First-principles data

## Tl2CdHfSe4 (space group C2/c)
r²SCAN+rVV10, averaged at 300 K results
mean hole mass: 0.26 mₑ

## Ti2O3(C2O4) (space group P2/m)
r²SCAN+rVV10 results
volume: 13.6 Å³ per atom

## YAlI (space group P-3m1)
linear response in PBEsol results
electron-phonon coupling λ: 0.22

## NaBaLuF6 (space group P312)
r²SCAN results
volume: 17.9 Å³ per atom

## InAlS2 (space group I-42d)
HSE results
energy of formation: -0.83 eV per atom

## α-TeO2
r²SCAN results
density: 5.86 g/cm³
energy above competing phases: -63 meV/atom
cohesive energy: 3.71 eV/atom
experimental value: density 5.99 g/cm³ (paratellurite, 298 K), cohesive energy 3.57 eV per atom (heats of formation)

## TiTc2Si6 (space group I4/mmm)
r²SCAN results
density: 5.79 g/cm³
energy above competing phases: 97 meV/atom
cohesive energy: 5.46 eV/atom
states at Fermi level: 0.45 per eV per atom

## TlIn3AsP3 (space group Pmm2)
r²SCAN+rVV10 results
calculated band gap: 0.24 eV

## KInCl3F (space group P-6c2)
HSE results
calculated band gap: 5.40 eV

## PtTi3N2 (space group P63/mmc)
r²SCAN results
volume: 11.6 Å³ per atom

## CaPdH2 (space group P4/mmm)
phonons alone in r²SCAN, at 300 K results
mean free path of electrons at 300 K in r2SCAN: 16.3 nm

## Ni3ZnGa2 (space group P6/mmm)
r²SCAN results
resistivity at 300 K of a square wire 8 nm wide in r2SCAN: 9.1 μΩ cm

## TaRh2Ir (space group P4/mmm)
GGA-PBEsol results
resistivity at 300 K of a square wire 8 nm wide: 19.4 μΩ cm

## 211 MAX phase Lu2SnC
r²SCAN results
volume: 20.5 Å³ per atom

## MoAsP (space group Cmc21)
PBEsol, fully quasi-harmonic results
mean linear thermal expansion at 300 K in the full quasi-harmonic approximation by PBEsol: 6.5 10⁻⁶/K

## NaRu2P2 (space group I4/mmm)
r²SCAN results
energy of formation: -0.70 eV per atom

## Zn2MoO4(TeO3) (space group P21)
r²SCAN with independent particles and HSE06's gap, at long wavelengths results
long-wave birefringence by independent particles: 0.025
long-wave refractive index by independent particles: 2.00

## AsBrCl4 (space group P-43m)
r²SCAN results
field gradient Vzz at Cl: 35.25 10²¹ V/m²
asymmetry η of the gradient at Cl: 0.00
quadrupole resonance frequency of ³⁵Cl: 34.82 MHz
quadrupole coupling of ³⁵Cl: 69.63 MHz

## NbSe2IBr (space group Cm)
r²SCAN+rVV10 results
mean electron mass: 1.36 electron masses

## Ac2Ni2Br (space group P-6m2)
phonons alone in PBEsol, at 300 K results
mean free path of electrons at 300 K: 3.3 nm

## CsTl(NO3)2 (space group Pmm2)
r²SCAN results
density: 4.62 g/cm³
energy above competing phases: 13 meV/atom
cohesive energy: 3.76 eV/atom

## KPCl6 (space group R-3)
r²SCAN+rVV10 results
density: 2.45 g/cm³
energy above competing phases: 33 meV/atom
cohesive energy: 2.70 eV/atom

## MgCuAl (space group Cmcm)
r²SCAN results
width of the hyperbolic range of photon energy: 0.00 eV
chroma C*: 1
lightness L*: 89
redness a*: 0.00
yellowness b*: 1
least plasma energy over polarisations: 3.98 eV

## Li2CuBr2Cl (space group Cmc21)
r²SCAN+rVV10 results
energy of formation: -1.37 eV per atom

## BaGa2H2 (space group P-3m1)
r²SCAN+D3 results
energy of formation: -0.58 eV per atom

## Ca2TiO4 (space group Pbca)
GGA-PBEsol results
calculated least direct gap: 2.44 eV

## Ba2NiSi (space group Pmmn)
r²SCAN results
remark: the magnetic order is undecided
net moment: 0.07 μB per atom

## HgTaO3 (space group P-31m)
a fit to the RPA's screening (on r²SCAN's bands) results
inverse range of the screening: 1.22 Å⁻¹

## LaRhGe3 (space group I4mm)
r²SCAN results
volume: 19.9 Å³ per atom

## δ-Cd(IO3)2
r²SCAN+D4 results
net moment: 0.00 μB per atom

## TlFeS2 (space group I-4m2)
HSE results
calculated least direct gap: 2.10 eV

## MgPdAs (space group F-43m)
r²SCAN results
phonon-limited resistivity at 300 K along the best direction in r2SCAN: 24.18 μΩ cm